Computed values

ferroelectric orthorhombic HfO₂, In_{Hf}, spin magnetic moments of 1 and 0 μB in charge states 0 and -1, respectively / DD-r2SCAN (remark: the same atoms are lower as another defect; such values missed their lab check) / effective phonon energy ħΩ in charge state 0, along the 0/-1 configuration coordinate: 25 meV / E_rel (q = -1, from the q = 0 geometry): 1.32 eV / electron–phonon coupling strength (Huang–Rhys factor) in charge state -1, from the geometry of charge state 0: 40 / effective phonon energy ħΩ in charge state -1, along the 0/-1 configuration coordinate: 28 meV / spectral width of the emission at T = 0 K (e⁻ capture, initial q = 0): 0.53 eV
Si-Si scission by HF₂⁻(aq) (Si model cluster: SiH₂(SiH₃)-SiH₃), no further explicit waters, etchant at 1 mol/L, associative path / PBE0-D3(BJ)/SMD//B3LYP-D4 (remark: this method missed its lab check; the change with temperature is unreliable; with so few waters the barrier may be far off) / log₁₀(k_TST/s⁻¹) per bond (80 °C, [etchant] = 1 M): -0.4
amorphous indium-zinc oxide (1:2 In:Zn), O atom (neighbours Zn at 1.97 Å (which has 4 O), Zn at 1.98 Å (4 O), Zn at 2.02 Å (4 O), In at 2.16 Å (6 O)), sample 3, generated by quenching, no defect introduced, smeared by 1 eV, energy axis anchored to the peak position measured for ZnO / LAK with a full core hole on r2SCAN geometries (remark: not checked against measurements; a learned potential made the glass) / O K-edge XAS peak cross-section (1st of 3 peaks): 1.05 Mb / absolute height of the 2nd of 3 peaks in the oxygen K-edge absorption spectrum: 0.88 Mb / σ_peak (O K-edge XAS, peak 3 of 3): 0.36 Mb
Cu in Fm3̄m, Mn_Cu–Ti_Cu defect pair, 108-site cell, d_pair = 3.56 Å, site-to-site distance 3.57 Å, 4 host neighbors in common / DFT-r2SCAN (remark: this method missed its lab check on indium's pairs in Cu and Ag) / binding energy of the complex (positive if association is favoured): 0.039 eV
near-interface N vacancy in SiO₂/GaN(11̄00), 1.7 Å from interface 1 on the GaN side, site with 4 Ga neighbors / DFT-r2SCAN (remark: one site in one model; includes a wider rearrangement of the stack; the same calculation in HSE06 missed its lab check) / effective electron correlation energy, U_eff, of the defect in charge state -1: 1.21 eV
amorphous gallium-zinc oxide (1:1 Ga:Zn), O atom (neighbours Ga at 1.87 Å (which has 5 O), Zn at 1.94 Å (4 O), Ga at 2.07 Å (5 O), Zn at 2.21 Å (5 O)), sample 8, generated by quenching, no defect introduced, smeared by 1 eV, energy axis anchored to the peak position measured for ZnO / r2SCAN with a full core hole (remark: not checked against measurements; a learned potential made the glass) / O K-edge XAS peak cross-section (1st of 3 peaks): 1.17 Mb / absolute height of the 2nd of 3 peaks in the oxygen K-edge absorption spectrum: 0.70 Mb / σ_peak (O K-edge XAS, peak 3 of 3): 0.74 Mb
beta-Ga₂O₃, Fe_{Ga}–Li_{Ga} complex, charge -1, spin 2, on the Ga site with 4 O at a mean 1.84 Å and the Ga site with 6 O at a mean 2.00 Å, about C1 symmetry / DFT-HSE06 / integrated spin density summed over all Fe sites: 3.56 electrons / integrated spin density summed over all Ga sites: 0.03 electrons / integrated spin density summed over all Li sites: 0.00 electrons / integrated spin density summed over all O sites: 0.41 electrons
V_Ga near the SiO₂/Al₀.₂₅Ga₀.₇₅N interface on the polar faces of Al₀.₂₅Ga₀.₇₅N, interface 1, metal-polar (0001) surface of Al₀.₂₅Ga₀.₇₅N adjoining SiO₂: site 5.8 Å within Al₀.₂₅Ga₀.₇₅N, bonded to 4 N / DFT-HSE06 (remark: one site in one model; a broken-symmetry spin state) / net spin polarization N↑ − N↓ in charge state 0: 1 μB / smallest N-N interatomic distance across the vacant site (charge state 0): 3.60 Å / highest Hirshfeld atomic spin density, on N, q = 0: 0.76 μB
β-Si₃N₄ in P6₃/m, P_{Si}–Va_{N} complex, N site type: 3 × Si at mean 1.74 Å, spin polarization 0 μB at q = +2 and 1 μB at q = +1 / DD-r2SCAN (remark: one charge is never the lowest (negative U); such values missed their lab check) / vertical photoluminescence energy for electron capture at charge +2: 3.43 eV / E_opt (vertical), electron photoionization to the conduction band from charge +1: 6.41 eV / photon energy of vertical emission on hole capture at charge +1, if radiative: 0.54 eV / vertical photoionisation energy for hole release from charge state +2: 3.52 eV
bare Ir(111), band of the bend of CH bonded to two C, Ir and Pt (mixed with the C-C stretch of CH bonded to two C, Ir and Pt; C-C stretch of C bonded to three C and Pt; the highest in wavenumber of 5 such; one mode per cell) at the reacting site after the step Pt(MeCp)Me3 → C9H15Pt* + H* (Pt(MeCp)Me3 dissociates at a C-H bond of the ring's methyl), 1.0 nm² cell / DFT-PBEsol (remark: not checked against measurements; the product may have lower forms) / IR intensity per cell with the field normal to the surface: 0.0 km/mol
clean Pt(111), surface Pt atom (bonded to 9 Pt, and to Si of the adsorbate; 0.2 Å above the adsorbate-free surface's top heavy atom) beside reacted SiMe3(NHSiMe3) (split into C5H16NSi2 (on Pt) and CH3 (on Pt)), coverage 0.94 × 10¹⁴ cm⁻² / r2SCAN on r2SCAN+rVV10 geometries (remark: other products may be lower) / Q_Bader of Pt (ground state): -0.57 e / q_Bader(Pt) with the core hole (hole charge included): -0.45 e
aqueous conversion of [Ce(C6H15NO3)(H2O)5]³⁺ (tricapped trigonal prismatic, doublet, ligand bound by 3 alcohol OH and 1 amine N, protonated at coordinated alcohol O ×3) to [Ce(C6H15NO3)(H2O)4]³⁺ (dodecahedral, doublet, ligand bound by 3 alcohol OH and 1 amine N, protonated at coordinated alcohol O ×3), balanced by liquid water; ligand, in any protonation state: triethanolamine / ωB97M-V/SMD//B3LYP-D4 with 12 explicit outer waters and a learned potential's vibrations (remark: not checked against measurements; unsure by about 10 kJ/mol) / change in standard Gibbs free energy at 25 °C: 15.0 kJ/mol
B4 ZnO, Al_{Zn}–Li_{Zn} complex, charge 0, Cs symmetry, local vibrational mode: the 4th highest of 10, mostly of atoms other than the defect's Al and Li / DFT-r2SCAN (remark: its lab check passed, but had no case like this) / vibrational frequency in the harmonic approximation: 657 cm^-1
H interstitial near the Si(001) interface with HfSiO₄, 0.1 Å into the Si from interface 1, the upper (001) face of Si against HfSiO4, bonded to 1 O at charge +1, bonded to 1 Si at charge -1 / TASK (remark: one site in one model; one charge is only metastable; includes a wider rearrangement of the stack; its rebonding leaves an atom further out short of a bond; not converged with the cell's size; the same calculation in HSE06 missed its lab check) / (+1/0) charge transition level above the Si VBM: 1.59 eV
the reaction N2H4* → NH2NH* + H* on Ru(0001) precovered with 5.9 C2H5 per nm², 1.02 nm² cell / rev-vdW-DF2 / transition-state N–H bond length for the bond being broken: 1.43 Å / TS imaginary mode frequency with a frozen slab (absolute value): 1219 cm^-1 / net adsorbate charge at the transition state from Bader analysis: -0.16 e / ZPE(TS) − ZPE(reactant state): -0.25 eV
atomic H coadsorbed with 7.5 preadsorbed C atoms per nm² on Rh(211), slab cell with a surface area of 1.07 nm² / r2SCAN+rVV10//rev-vdW-DF2 (remark: the same calculation in rev-vdW-DF2 missed its lab check on clean surfaces; the surface itself rearranges; the search may have missed a lower arrangement of the layer; may include a further rebuilding of the surface; the slab's lower magnetic state isn't used) / ΔEf (vs. H₂(g)): -0.73 eV / ΔE_ads relative to the clean surface (positive = weaker adsorption): -0.06 eV